Computed values

DFT-r2SCAN run on TlYB₂O₆ (R-3, no. 148), (01-12) face finished: E_surf = 0.98 J m⁻²
DFT-r2SCAN run on InRu₁₅B₂₄ (P3m1, no. 156), single indium impurity atom finished: dopant solution energy = 4.54 eV, dopant solution energy at the solubility limit = 4.61 eV, change in supercell volume induced by a single dopant atom = 7.8 Å^3, vacancy–solute binding energy Eb = 1.35 eV